A N dopant on a P site neighboring a Si dopant on a Ga site in gallium phosphide (charge 0, spin 1/2, about Cs symmetry, nucleus: Si with 1 N at 1.83 Å and 3 P at 2.32 to 2.33 Å, part of the defect and with the most spin) was studied in PBEsol on HSE06 geometries (remark: probably depends on the cell's size; the isotropic part lacks core polarization), where its isotropic ²⁹Si hyperfine parameter A_iso equals -226 MHz and its silicon-29 dipolar hyperfine coupling constant (A∥ − A_iso)/2 equals -2.76 MHz.
Within ωB97M-V//ωB97X-D3(BJ), SiH2ClCH3 + H2 → SiH3Cl + CH4 (gas-phase protonolysis) is found to have a κ_Eck at 100 °C for the highest-lying TS of 3.6, a κ_Eck at 200 °C for the highest-lying TS of 2, a κ_Eck at 300 °C for the highest-lying TS of 1.6 and a κ_Eck at 400 °C for the highest-lying TS of 1.4.